DFT results

HSE06 hybrid DFT run on Al2CrGa2 [#69] (remark: doubtful: the cell and its end members may not have kept one structure) finished: ΔE_mix vs. Im-3m CrGa4 and Im-3m CrAl4 = -9.512 meV per atom